{"formula": "α-cristobalite SiO2(101) with 4.9 single silanols per nm²", "case": "F atom (bonded to Sn; one of 2 alike) of intact adsorbed SnF4, coverage 0.61 per nm²", "xc": "HSE06 ΔSCF on r2SCAN+rVV10 geometries", "remark": "its lab check passed, but had no case like this", "F 1s binding energy (referenced to the vacuum level of the adsorbate-free surface, calibrated to one measured line) [eV]": 690.71}
{"formula": "bare TiN(100)", "case": "C atom (in C5H2F5O2; bonded to 2 C and O; one of 2 alike) of reacted hexafluoroacetylacetone (enol) (split into C5H2F5O2 (on Ti) and F (on Ti)), coverage 0.86 per nm²", "xc": "r2SCAN+rVV10", "remark": "other products may be lower", "smallest bond length d(C–C) [Å]": 1.34, "largest bond length d(C–C) [Å]": 1.43, "carbon–oxygen bond length [Å]": 1.38, "Δz above the uppermost heavy atom of the adsorbate-free surface [Å]": 3.1}
{"formula": "Mo substituting for Al at the Σ5 (310)[001] symmetric tilt grain boundary in CsCl-type RuAl", "case": "one solute atom per 0.84 nm²", "xc": "RPBE", "remark": "not checked against measurements", "Rice-Wang change in cleavage work per impurity atom (negative when embrittling), impurity at its minimum-energy site on either cleaved surface [eV]": -0.16}
{"formula": "monoclinic gallium(III) oxide", "case": "substitutional P impurity at the O site (PO), threefold (two tetrahedral Ga neighbors) O site, charge -1, P relaxed off the site, no free-carrier scattering, 1e20 defects/cm³", "xc": "r2SCAN + T-matrix and Boltzmann transport", "remark": "this method missed its lab check on dopants that give free carriers; the defect's scattering is probably a little low; the longest shear waves are probably too slow", "mean inverse phonon lifetime at 1 THz from defect-induced force-constant changes alone [ns⁻¹]": 1.5}
{"formula": "the gas-phase dissociative ionization e⁻ + HfF2(NMe2) → HfF(NMe2) + F⁺ + 2 e⁻", "xc": "B2GP-PLYP-D3(BJ)//ωB97X-D3(BJ)", "remark": "not checked against measurements", "thermochemical onset at 0 K [eV]": 24.11}
{"formula": "Cu (fcc) sigma-9 (221)[1-10] symmetric tilt boundary containing B", "case": "most stable site, one solute atom per 0.77 nm²", "xc": "r2SCAN meta-GGA", "shortest B-Cu distance from the solute [Å]": 2.01, "Bader charge of the boron solute [e]": -0.33, "Voronoi atomic volume of segregated B [Å^3]": 8.4}
{"formula": "amorphous In-Ga-Zn-O (In:Ga:Zn = 5:1:6)", "case": "O atom (bonded to 2 In and 1 Zn; 2.63 Å from the defect) at interstitial H (charge +1; as a hydroxyl; nearest metals In at 2.6 Å, In at 2.6 Å, In at 2.7 Å, In at 2.8 Å and Zn at 3.5 Å)", "xc": "r2SCAN meta-GGA", "remark": "not checked against measurements; a learned potential made the glass; includes a lasting rearrangement of the glass; without the cell's charged background, about 0.2 eV higher per unit of positive charge; with the core hole its sign may differ", "O 1s XPS binding energy shift (initial-state approximation) referenced to the mean of all O sites in the defect-free film [eV]": -0.28, "initial-state ΔBE(O 1s) vs. the same atom without the defect [eV]": 0.19}
{"formula": "reaction Mo(CO)6* → Mo(CO)5* + CO* on Si-terminated tetragonal MoSi2(112) precovered with 15.7 Si per nm²", "case": "1.65 nm² cell", "xc": "harmonic transition-state theory on r2SCAN+rVV10//rev-vdW-DF2", "remark": "the same calculation in rev-vdW-DF2 missed its lab check on clean surfaces' barriers; the surface itself rearranges; the layer rearranges into a lower form than its reference; the barrier may be far too high, as the path may not begin at the reactant's lowest pose; the search may have missed a lower arrangement of the layer; the layer is metastable; the barrier may be far too high, as the top wasn't joined to the reactant; no saddle, as the path falls straight to the products", "decadic logarithm of the forward rate coefficient in s⁻¹ at 200 °C": 7.8, "decadic logarithm of the forward rate coefficient in s⁻¹ at 300 °C": 8.6, "decadic logarithm of the forward rate coefficient in s⁻¹ at 400 °C": 9.1, "300 °C reverse rate constant per site at unit coverages, log10(k/s⁻¹)": 5.4}
{"formula": "Nb(cyclo[CCHCHCHCH])(CO)4 adsorbed on Si-terminated NbSi2(10-12)", "xc": "rev-vdW-DF2", "remark": "the surface itself rearranges; some starts fell apart, so it may be short-lived", "longest Nb-C bond length in the adsorbate [Å]": 2.48, "longest C–C bond in the adsorbed species [Å]": 1.45, "longest C-O bond length in the adsorbate [Å]": 1.36}
{"formula": "the reaction MoI2* → MoI* + I* on Si-terminated Mo3Si(110)", "xc": "harmonic transition-state theory on rev-vdW-DF2", "remark": "this method missed its lab check on barriers", "decadic logarithm of the forward rate coefficient in s⁻¹ at 200 °C": 7.4, "decadic logarithm of the forward rate coefficient in s⁻¹ at 300 °C": 8.3, "decadic logarithm of the forward rate coefficient in s⁻¹ at 400 °C": 9.0, "300 °C reverse rate constant per site at unit coverages, log10(k/s⁻¹)": 12.1}
{"formula": "adsorbate-free Si(100) with buckled Si-Si dimers in a p(2×2) arrangement", "case": "C atom (bonded to 2 H and C, and to Si of the surface; one of 2 alike) of intact adsorbed C2H4, coverage 0.85 per nm²", "xc": "PBEsol ΔSCF on r2SCAN+rVV10 geometries", "C 1s binding energy (referenced to the vacuum level of the adsorbate-free surface, calibrated to one measured line) [eV]": 288.93}
{"formula": "H interstitial in amorphous In-Ga-Zn-O (In:Ga:Zn = 4:2:3)", "case": "mean over sites", "xc": "DD-PBE0", "remark": "a learned potential made the glass; not checked against measurements", "(+1/-1) transition level below the conduction band minimum (only hydride configurations counted for charge -1) [eV]": -0.66}
{"formula": "hydroxylated α-Al2O3(0001), with 15.3 bridging OH per nm²", "case": "band of the bend of OH bonded to two Al (the 3rd highest in wavenumber of 3 such; one mode per cell) at the reacting site after the step O-H* + SiMe3(NMe2) → O-SiMe3* + HNMe2, 1.4 nm² cell", "xc": "DFT (PBEsol)", "remark": "such values missed their lab check in r2SCAN+rVV10; the product may have lower forms; less sure, as it couples to atoms that were held", "harmonic frequency [cm^-1]": 777}
{"formula": "In2O3 (amorphous)", "case": "O atom (bonded to 4 In; to 3 In without the defect; 3.28 Å from the defect) at interstitial H (charge -1; as a hydroxyl; nearest metals In at 2.6 Å, In at 2.6 Å, In at 2.8 Å, In at 2.9 Å and In at 3.0 Å)", "xc": "r2SCAN meta-GGA", "remark": "such values missed their lab check; a learned potential made the glass; it may ionize in a larger cell; metals trap two of the electrons, and in HSE06 such forms are almost never as stable as charge +1; includes a lasting rearrangement of the glass", "¹⁷O quadrupole coupling constant (C_Q) [MHz]": 2.10, "η (EFG)": 0.46}
{"formula": "isolated neutral Cu–In atom pair", "case": "lowest electronic state found, the interaction energy over the bare nuclei's repulsion", "xc": "scalar-relativistic r2SCAN", "remark": "not checked against measurements", "Coulomb screening function at an internuclear distance of 1.3 Å": 0.00250, "Coulomb screening function at an internuclear distance of 1.4 Å": 0.00168, "Coulomb screening function at an internuclear distance of 1.5 Å": 0.00111, "Coulomb screening function at an internuclear distance of 1.6 Å": 0.000696, "Coulomb screening function at an internuclear distance of 1.8 Å": 0.000187, "Coulomb screening function at an internuclear distance of 2 Å": -7.37e-05}
{"formula": "aluminum (Al)", "sg": "Fm-3m, no. 225", "case": "freestanding nanowire (growth direction [100], diameter 0.55 nm), 6 atoms per repeat", "xc": "r2SCAN meta-GGA", "remark": "partly reconstructed from the ideal cut", "Fermi-level DOS per atom [states/(eV atom)]": 0.322}
{"formula": "XeF2 adsorbed on a free monolayer of WSe2", "case": "coverage 0.66 per nm², intact", "xc": "rev-vdW-DF2//r2SCAN+rVV10", "remark": "not checked against measurements", "adsorption energy, defined as E(adsorbate/surface) − E(surface) − E(free adsorbate) [eV]": -0.23}
{"formula": "Er-doped monoclinic ZrO2 (P21/c) with Er on 6.25% of cation sites and charge-compensating vacancies on 1.56% of O sites", "case": "clamped to the polar phase's (001) plane at +2% biaxial strain, in its own lowest orientation, one quasi-random Zr30Er2O63 cell", "xc": "r2SCAN+rVV10", "average volume per cation [Å^3]": 35.60, "in-plane film stress, averaged over the two in-plane directions (tensile > 0) [GPa]": 0.1}
{"formula": "SiMe3(OH) adsorbed on Ru(0001), with a full layer of H in fcc hollows", "case": "coverage 0.99 per nm², intact", "xc": "rev-vdW-DF2", "remark": "not checked against measurements", "adsorption energy, defined as E(adsorbate/surface) − E(surface) − E(free adsorbate) [eV]": -0.37}
{"formula": "silicon carbide (SiC)", "sg": "F-43m, no. 216", "case": "struck C lattice atom, bonded to 4 Si, 184-atom cell at 0 K, kicked about 3° off [100], 52° from pointing at a bonded neighbour, on a line that passes 0.2 Å from the C atom 4.3 Å ahead, one trajectory after a recoil of 18.8 eV", "xc": "HSE06 on r2SCAN geometries", "remark": "not checked against measurements", "stored energy of the relaxed damage [eV]": 11.52}
{"formula": "gas-phase dissociative ionization e⁻ + AlMe(OH) → AlMe + OH⁺ + 2 e⁻", "xc": "CCSD(T)//ωB97X-D3(BJ)", "remark": "not checked against measurements", "thermochemical onset at 0 K [eV]": 16.87}
{"formula": "baddeleyite (zirconium dioxide)", "case": "F-H pair (F_i–H_i), charge 0, C1 symmetry, local vibrational mode: the highest of 2, mainly a stretch of O-H", "xc": "r2SCAN meta-GGA", "remark": "the structure may be metastable in r2SCAN", "harmonic vibrational frequency [cm^-1]": 3603, "harmonic vibrational frequency of the deuterated defect (H → D) [cm^-1]": 2620, "harmonic LVM frequency with one ¹⁶O located 0.97 Å from the defect H replaced by ¹⁸O [cm^-1]": 3591}
{"formula": "gas-phase dissociative electron attachment e⁻ + Si(NMe2)(OEt) → Si(OEt)⁻ + NMe2", "xc": "B2GP-PLYP-D3(BJ)//ωB97X-D3(BJ)", "remark": "not checked against measurements", "thermochemical onset at 0 K [eV]": 3.58}
{"formula": "SrTiO3 with the perovskite structure", "case": "(110) film at -1% biaxial strain, space group C2/m, pseudocubic axes a ≤ b, single domain at 0 K and fixed strain", "xc": "DFT-LDA", "remark": "the same calculation in r2SCAN+rVV10 missed its lab check; functionals disagree on whether it's polar; omits the quantum motion that keeps real SrTiO3 non-polar", "secant permittivity along the film normal between ±1 MV/cm": 201, "field-induced polarization perpendicular to the film at 1 MV/cm [μC/cm²]": 17.68, "stored energy density at an out-of-plane field of 1 MV/cm [J/cm³]": 6.66}
{"formula": "tungsten (W)", "case": "r2SCAN structure", "xc": "r2SCAN + SOC", "ρ₀ × λ, isotropic constant electron mean free path [×10⁻¹⁶ Ω m²]": 10.2}
{"formula": "tetragonal (P42/nmc) HfO2 co-doped with La on 3.12% and Al on 3.12% of the cation sites, with compensating vacancies on 1.56% of the O sites", "case": "stress-free, one quasi-random Hf30LaAlO63 cell", "xc": "HSE06 hybrid DFT", "remark": "not checked against measurements; the tetragonal cell is distorted, and is tetragonal only on average", "short lattice constant of the pseudocubic cell [Å]": 5.085, "intermediate pseudocubic lattice parameter [Å]": 5.109, "longest pseudocubic lattice parameter [Å]": 5.120}
{"formula": "the reaction C2* → 2 C* on Ni/Si-terminated NiSi(010) (axes b < a < c)", "xc": "optB88-vdW//rev-vdW-DF2", "remark": "not checked against measurements; the surface itself rearranges", "reaction energy relative to isolated adsorbed species, without coadsorbate interactions [eV]": -0.02}
{"formula": "CO adsorbed on bare InP(110)", "case": "coverage 0.68 per nm², intact", "xc": "RPBE-D3//r2SCAN+rVV10", "remark": "the same calculation in r2SCAN+rVV10 missed its lab check", "adsorption energy, defined as E(adsorbate/surface) − E(surface) − E(free adsorbate) [eV]": -0.25}
{"formula": "β-silicon nitride", "sg": "P63/m, no. 176", "case": "B-C pair (BSi–CN), charge -1, spin 1/2, on the N site with 3 Si at a mean 1.73 Å, about Cs symmetry, nucleus: N with 3 Si at 1.73 to 1.75 Å, 2.95 Å from the atom with the most spin, mean of 2 alike", "xc": "DD-PBE0 on HSE06 geometries", "¹⁴N Fermi contact hyperfine constant [MHz]": 3.06, "b(¹⁴N) in A∥ = a + 2b [MHz]": 0.74, "CQ(¹⁴N) [MHz]": -2.32, "site spin magnetisation (Voronoi-cell integration) [electrons]": 0.011}
{"formula": "wurtzite ZnO with Ge on 4.17% of the cation sites and compensating vacancies on 4.17% of the cation sites", "case": "stress-free, one quasi-random Zn44Ge2O48 cell, single domain", "xc": "r2SCAN meta-GGA", "remark": "the same calculation in r2SCAN+rVV10 missed its lab check", "piezoelectric coefficient d33 [pm/V]": 12.5, "piezoelectric coefficient d31 [pm/V]": -6.3, "piezoelectric coefficient d15 [pm/V]": -13.0, "substrate-clamped piezoelectric response d33,f along c [pm/V]": 6.43}
{"formula": "carbon (C)", "sg": "Fd-3m, no. 227", "case": "substitutional Si impurity (SiC), charge 0", "xc": "r2SCAN meta-GGA", "remark": "such values missed their lab check", "average change in carbon 1s binding energy from its perfect-crystal value for 4 atoms 1.7 Å from the defect center (initial-state approximation) [eV]": -1.27, "average change in carbon 1s binding energy from its perfect-crystal value for 11 atoms 2.6 Å from the defect center (initial-state approximation) [eV]": 0.09, "average change in carbon 1s binding energy from its perfect-crystal value for 4 atoms 3.0 Å from the defect center (initial-state approximation) [eV]": 0.09}
{"formula": "an O vacancy with added N near the interface of amorphous SiO2 on amorphous InGaZnO4 (model 2)", "case": "0.5 Å into the amorphous InGaZnO4 from interface 1", "xc": "r2SCAN meta-GGA", "remark": "one site in one model; includes a wider rearrangement of the stack; a lower structure may be missing; not checked against measurements", "E_bind of N (isolated-atom reference, positive = stable against loss of the atom), EF at the amorphous InGaZnO4 VBM [eV]": 1.29, "E_bind of N (isolated-atom reference, positive = stable against loss of the atom), EF at mid-gap of amorphous InGaZnO4 [eV]": 2.80, "binding energy of N relative to a free N atom (positive if bound), Fermi level at the CBM of amorphous InGaZnO4 [eV]": 4.78}